We ran r2SCAN meta-GGA on an Ag substitutional on Au (Ag_Au) in pyrite-type AuSb2 (1 in 8) and found that its a-axis lattice constant is 6.740 Å, its avg. dopant–NN distance (6 neighbors) is 2.814 Å and its relative change in volume per atom is 0.161 %.